Ba3N2 (R-3c) by HSE -> theoretical smallest valence-to-conduction band gap at the same k-point 0.759 eV